[r²SCAN+rVV10] single Bi adatom at a close-packed step on the Ni(100) surface: adatom energy at the step bottom relative to the terrace = -0.219 eV
[RPBE] isolated Sb adatom at the B-type step (triangular microfacet) on Al(111): adatom energy at the step bottom relative to the terrace = -0.255 eV
[DFT (PBEsol)] a single Sb adatom at an A step (with a square microfacet) of Au(111): adatom energy at the step bottom relative to the terrace = -0.845 eV
[RPBE] isolated Sn adatom at the B-type step (triangular microfacet) on Pt(111): adatom energy at the step bottom relative to the terrace = -0.330 eV
[r²SCAN+rVV10] single Mo adatom at a close-packed step on the Nb(110) surface (remark: the adatom is metastable, as it's lower once it enters or rearranges the surface; the slab's magnetism may be an artefact): adatom energy at the step bottom relative to the terrace = -1.151 eV
[DFT (PBEsol)] isolated Co adatom at the A step of stepped Rh(111) (square microfacet): adatom energy at the step bottom relative to the terrace = -1.015 eV
[RPBE] a single Zn adatom at a B step (with a triangular microfacet) of Hf(0001) (remark: the program warned about an electronic state): adatom energy at the step bottom relative to the terrace = -0.303 eV
[r²SCAN+rVV10] isolated Nb adatom at the A step of stepped Os(0001) (square microfacet): adatom energy at the step bottom relative to the terrace = -1.501 eV